formula, symmetry, case, method, result
Ba-Ag-Sn compound BaAg4Sn6, #187, 119Sn Mössbauer spectrum, r2SCAN, mean isomer shift against CaSnO3 or SnO2 2.60 mm/s
Zr-V-Co compound ZrVCo4, #216, -, r2SCAN, absorption of a small sphere in water (400 to 700 nm) 12 μm²/μm³; absorption of a small sphere in water (700 to 1350 nm) 3.6 μm²/μm³